Formula	Space group	Functional	Result	expt.
Rb2Pt3Se4 (rubidium platinum selenide)	Fmmm, no. 69	HSE06	theoretical Eg (direct) 2.04 eV	-
BaAg2SiO4	I-42m, no. 121	HSE06	theoretical Eg (direct) 3.18 eV; calculated density 6.24 g cm⁻³; ΔE vs. competing phases 82 meV/atom	-
Lu2MgSnO6 (lutetium magnesium tin oxide)	R3, no. 146	r2SCANh	theoretical Eg (direct) 5.13 eV; calculated density 8.00 g cm⁻³	-
CoO(OH)	Pmn21	r2SCAN	theoretical Eg (direct) 1.58 eV	-
Ag2MgO2 (silver magnesium oxide)	P41212, no. 92	HSE06	theoretical Eg (direct) 1.79 eV	-
CsTl2NbSe4 (cesium thallium niobium selenide)	I-42m, no. 121	HSE06	theoretical Eg (direct) 2.72 eV; theoretical band gap including spin-orbit coupling 2.59 eV	-
BiCuOTe	P4/nmm	HSE06	theoretical Eg (direct) 0.78 eV; calculated density 8.88 g cm⁻³	-
NaBC5	Pm	r2SCAN	theoretical Eg (direct) 0.59 eV	-
AgCu2I3 (silver copper iodide)	Cmme, no. 67	HSE06	theoretical Eg (direct) 2.59 eV	-
BaWO4	I-4	PBE0	theoretical Eg (direct) 7.49 eV; calculated density 6.62 g cm⁻³; ΔE vs. competing phases 169 meV/atom	BaWO4 (tetragonal, I41/a): density = 6.35 g/cm³
BeCr2O7	P42/m	r2SCAN+U	theoretical Eg (direct) 2.51 eV	-
RbLu2F7 (rubidium lutetium fluoride)	Fd-3m, no. 227	PBE	theoretical Eg (direct) 6.30 eV	-
Ni2MnSe3 (nickel manganese selenide)	P-6m2, no. 187	r2SCAN+rVV10	theoretical Eg (direct) 0.57 eV	-
LiAlSiO4	I-4, no. 82	HSE06	theoretical Eg (direct) 7.69 eV	-
Cs2RhH5 (cesium rhodium hydride)	Fmm2, no. 42	r2SCAN	theoretical Eg (direct) 1.71 eV	-
Tl2SnTe2	R-3m	r2SCAN+rVV10	theoretical Eg (direct) 0.41 eV	-